Simulation summary

SbAsSSe2 (C2/m) by r2SCAN+D3(BJ) => density 5.286 g/cm³, mean distance to the nearest neighbour 2.625 Å, lattice constant a 18.93 Å, lattice constant b 3.846 Å, lattice constant c 6.721 Å, β of the conventional cell 96.62 °
CsTlIn2Br4 (P2/m) by r2SCAN => density 4.637 g/cm³, mean distance to the nearest neighbour 3.356 Å, lattice constant a 8.332 Å, lattice constant b 4.834 Å, lattice constant c 8.365 Å, β of the conventional cell 109.6 °
TaMnRu2 (P4/mmm) by r2SCAN => density 12.39 g/cm³, mean distance to the nearest neighbour 2.672 Å, lattice constant a 4.306 Å, lattice constant c 3.166 Å, mean distance from the Ta site to its 14 nearest neighbours 2.849 Å
CoAg5 (Cmmm) by r2SCAN (remark: not the ground state) => density 10.02 g/cm³, mean distance to the nearest neighbour 2.811 Å, lattice constant a 3.932 Å, lattice constant b 12.30 Å, lattice constant c 4.099 Å, mean distance from the Ag site to its 12 nearest neighbours 2.864 Å
Ta2WZrSe8 (P3m1) by r2SCAN+rVV10 => density 7.740 g/cm³, mean distance to the nearest neighbour 2.604 Å, lattice constant a 3.469 Å, lattice constant c 26.11 Å, mean distance from the Zr site to its 6 nearest neighbours 2.652 Å
MgTiCu2 (P4/mmm) by r2SCAN => density 5.569 g/cm³, mean distance to the nearest neighbour 2.645 Å, lattice constant a 3.073 Å, lattice constant c 6.293 Å, mean distance from the Ti site to its 8 nearest neighbours 2.605 Å
Sr2MnZnO2Te2 (Cm) by r2SCAN => density 5.083 g/cm³, mean distance to the nearest neighbour 2.242 Å, lattice constant a 7.287 Å, lattice constant b 4.212 Å, lattice constant c 12.40 Å, β of the conventional cell 90.09 °
thallium gallium sulfide (TlGaS2) (I4/mcm) by r2SCAN => density 5.554 g/cm³, mean distance to the nearest neighbour 2.485 Å, lattice constant a 8.143 Å, lattice constant c 6.100 Å, mean distance from the Tl site to its 6 nearest neighbours 3.087 Å; vs experiment: TlGaS2 (C2/c): density 5.72 g/cm³ (single crystal, 293 K)